Computed values

We ran ωB97M-V/SMD//B3LYP-D4 with no outer waters on [V(NO3)(H2O)5]²⁺ in aqueous solution (capped trigonal prismatic, triplet, ligand bound by 2 O; ligand, in any protonation state: nitrate) and found that its IAO-derived charge on the vanadium atom is 1.53 e, its IAO-derived net charge of bound NO3 is -0.54 e, its average H2O ligand charge (IAO) is 0.20 e, its IAO charge on the most positive H is 0.452 e and its spin density condensed to the vanadium atom is 1.99.